At the vdW-DF3-opt1 level, Ba2Cd3AuGe4 (space group C222) shows an average DOS within approximately ±0.2 eV of the Fermi level of 0.221 states/eV per atom.
According to r2SCAN+SOC, TiRu3 (space group Pm-3m) has a calculated E_g of 0.00 eV.
According to PBEsol, monoclinic Sc₆NiRu₂Ir₃ (space group No. 12) (remark: doubtful: it relaxed to a cell whose proportions differ from the given one's by over 8%) has a calculated E_g of 0.00 eV.
When unstrained MnB2 (P6/mmm) is measured, the ordered moment is 2.6 μB (for Mn, 77 K). According to LDA, AlB2-type manganese diboride (space group No. 191) (uniaxial strain ε = -0.75% along [11̄00]) has an average DOS within approximately ±0.4 eV of the Fermi level of 0.311 states/eV per atom and a largest atomic spin magnetic moment of 2.162 Bohr magnetons.
According to SG4, tetragonal LiMg₂GaS₄ (space group No. 121) has a calculated E_g of 3.15 eV.
At the PET-MAD-S 1.6 (machine-learned potential) level, cubic Sr₄PoS₃ (space group No. 221) shows a Voigt–Reuss–Hill shear modulus of 30.97 GPa, an E_Hill of 76.18 GPa, a maximum zone-centre phonon frequency ω_max of the modelled cell of 190.6 cm⁻¹, an alloy formation enthalpy from the Fm3̄m parent compounds SrPo and SrS of 117.1 meV atom⁻¹, a polycrystalline Poisson's ratio ν (Hill average) of 0.230 and a longitudinal wave velocity of the polycrystalline aggregate of 4.461 km s⁻¹.
According to PBEsol, L12 TaRh₃ has a formation energy of -0.61 eV/atom.
At the HSE06 level, tetragonal ScInAl₂N₄ (space group No. 115) shows a mean atomic volume of 12.5 Å^3/atom.
According to HSE06, rhombohedral Ga₂Al₃As₂Sb₃ (space group No. 160) (at 1.5 GPa) has a min. optical phonon freq. at Γ (imag. as negative) of 37.41 cm⁻¹.
At the WC level, monoclinic RbCl₂ (space group No. 12) shows a calculated E_g of 2.68 eV.
According to PET-OMat-S (machine-learned potential), cubic Zn₃Au₄Sn (space group No. 229) has a min. optical phonon freq. at Γ (imag. as negative) of -31.21 cm⁻¹.
According to vdW-DF3-opt2, orthorhombic Zr₂Nb₂CO₃ (space group No. 65) (constrained to the Zr₂Nb₂CN₃ lattice) has an average DOS within approximately ±0.2 eV of the Fermi level of 0.476 states/eV per atom.